Simulation summary

We ran r²SCAN+rVV10 on orthorhombic C12H8CdN10S2 in Aea2, no. 41 and found that its elastic stiffness C44 is 6.7 GPa, its elastic stiffness C55 is 10.7 GPa and its elastic stiffness C66 is 6.8 GPa.